DFT results

N on Si's site near the interface of pseudomorphic Si0.75Ge0.25 on Si(001), 3.7 Å into the Si from interface 1, at a site bonded to 4 Si by HSE06 (remark: one site in one model; shallow levels aren't counted) -> stable charge state at the VBM of Si0.75Ge0.25 1 e, charge state with the lowest formation energy for E_F at the CBM of Si0.75Ge0.25 -1 e